DFT results

GAM gives Heusler TiNi2In an electronic density of states near the Fermi level (within about 0.2 eV) of 0.917 states/eV per atom and a ⟨vF⟩ of 2.546 10⁵ m/s.
r²SCAN+rVV10 predicts that TeOBr2I2 in #12 (on the lattice of WOBr2I2) has an electronic density of states near the Fermi level (within about 0.2 eV) of 0.650 states/eV per atom.
OFR2 gives yttrium indium sulfide (Y2In2S) in #166 (+2% biaxial strain in the (0001) plane, other dimensions held) an electronic density of states near the Fermi level (within about 0.2 eV) of 0.636 states/eV per atom.
AM05 predicts that FeMn3B2 in Fmm2 has an electronic density of states near the Fermi level (within about 0.2 eV) of 1.018 states/eV per atom.
LDA predicts that manganese copper fluoride (MnCuF6) in #148 (on the lattice of MnAgF6) has an electronic density of states near the Fermi level (within about 0.2 eV) of 1.081 states/eV per atom, a spin polarisation in the vicinity of the Fermi level of 16.78 % and a maximum site-projected spin moment of 2.451 Bohr magnetons.
PBEsol gives BaSrPtCl in P21/m an electronic density of states near the Fermi level (within about 0.2 eV) of 0.384 states/eV per atom, a GH of 14.72 GPa, a Hill-averaged Young's modulus of 38.74 GPa, an isotropic Poisson ratio (VRH) of 0.316, a polycrystalline longitudinal sound velocity of 2.925 km/s and a vt (polycrystal) of 1.516 km/s.
r²SCAN+SOC predicts that scandium rhodium boride (ScRh3B2) in #191 (+1.5% shear strain between [0001] and [1-100]) has an electronic density of states near the Fermi level (within about 0.2 eV) of 0.393 states/eV per atom, an E_strain of 0.998 meV/atom and a shear stress component of 1.699 GPa.
SG4 predicts that Lu2Ni2GeSi in #187 (on the lattice of La2Ni2GeSi) has an electronic density of states near the Fermi level (within about 0.2 eV) of 0.840 states/eV per atom.
HSE12s predicts that intermetallic TaRhNiAu in #119 has an electronic density of states near the Fermi level (within about 0.2 eV) of 0.323 states/eV per atom and a ⟨vF⟩ of 6.152 10⁵ m/s.
r²SCAN+SOC gives tungsten tantalum titanium carbide (WTaTiC3) in #174 an electronic density of states near the Fermi level (within about 0.2 eV) of 0.863 states/eV per atom.
HSE06 gives TiNbC in R-3m an electronic density of states near the Fermi level (within about 0.2 eV) of 0.422 states/eV per atom.
LDA gives intermetallic CoRh2Au in #119 an electronic density of states near the Fermi level (within about 0.2 eV) of 1.887 states/eV per atom, a ⟨vF⟩ of 2.104 10⁵ m/s, a spin polarisation in the vicinity of the Fermi level of -11.84 % and a maximum site-projected spin moment of 1.825 Bohr magnetons.
HSE06 gives TiAgIn in P63/mmc an electronic density of states near the Fermi level (within about 0.2 eV) of 0.634 states/eV per atom, a GH of 48.58 GPa, a Hill-averaged Young's modulus of 126.4 GPa, an elastic modulus C11 of 196.0 GPa, an elastic modulus C12 of 86.88 GPa and an elastic modulus C13 of 49.97 GPa.
HISS predicts that intermetallic Ta3Mo2 in #139 has an electronic density of states near the Fermi level (within about 0.2 eV) of 0.792 states/eV per atom.
r²SCAN gives zinc copper germanide (Zn2Cu3Ge) in #166 (on the lattice of Mg2Cu3Ge) an electronic density of states near the Fermi level (within about 0.2 eV) of 0.279 states/eV per atom, a direction-averaged Drude plasma frequency of 6.333 eV, an in-plane Drude plasma frequency of 6.306 eV, an intraband plasma energy for polarisation parallel to the c axis of 6.387 eV, a direction-averaged ρλ of 11.93 10⁻¹⁶ Ω m² and a bulk resistivity × MFP, basal plane of 12.21 10⁻¹⁶ Ω m².
vdW-DF gives intermetallic SrCa2LaRh in #123 (on the lattice of SrCa2LaNi) an electronic density of states near the Fermi level (within about 0.2 eV) of 0.790 states/eV per atom.
HISS predicts that intermetallic ZrAuAg2 in #139 has an electronic density of states near the Fermi level (within about 0.2 eV) of 0.429 states/eV per atom and a ⟨vF⟩ of 5.395 10⁵ m/s.
r²SCAN gives intermetallic Mn3Ga2Al in #65 (+4.5% shear strain between [010] and [001]) an electronic density of states near the Fermi level (within about 0.2 eV) of 0.455 states/eV per atom, a spin polarisation in the vicinity of the Fermi level of -34.51 %, a maximum site-projected spin moment of 2.995 Bohr magnetons, an E_strain of 8.257 meV/atom and a shear stress component of 4.419 GPa.
PBEsol gives calcium rhodium phosphide (CaRhP) in #187 (remark: doubtful) an electronic density of states near the Fermi level (within about 0.2 eV) of 0.716 states/eV per atom.
SCAN predicts that MoSi2-type Cr2Al (-2% uniaxial strain along [100]) has an electronic density of states near the Fermi level (within about 0.2 eV) of 0.711 states/eV per atom, a ⟨vF⟩ of 3.306 10⁵ m/s, an E_strain of 5.233 meV/atom and an axial stress under uniaxial loading (tensile positive) of -6.852 GPa.
PBEsol+SOC gives Al4NPAs2 in #111 an electronic density of states near the Fermi level (within about 0.2 eV) of 0.031 states/eV per atom.
optB86b-vdW predicts that TiPd in P21/m has an electronic density of states near the Fermi level (within about 0.2 eV) of 1.073 states/eV per atom and a ⟨vF⟩ of 2.970 10⁵ m/s.
HISS gives intermetallic MnFe2Pt in #166 (on the lattice of MnFe2Ni) an electronic density of states near the Fermi level (within about 0.2 eV) of 0.331 states/eV per atom, a spin polarisation in the vicinity of the Fermi level of -30.51 % and a maximum site-projected spin moment of 4.124 Bohr magnetons.
LDA predicts that Ti4GeC2S in #187 (on the lattice of Hf4GeC2S) has an electronic density of states near the Fermi level (within about 0.2 eV) of 0.500 states/eV per atom.